DFT results

Calculations on CoZnO2 (P3m1, No. 156) (-2% biaxial strain in the (0001) plane) with LDA (remark: not the ground state) yield a magnetic moment per atom of 0.64 Bohr magnetons per atom.
With PBE0@PBE, we obtain for InGaO3 (Cm, No. 8) a calculated E_g^dir of 3.627 eV. Measurements on InGaO3 (β-Ga2O3 type, C2/m) find a band gap of 3.3 eV (approximate).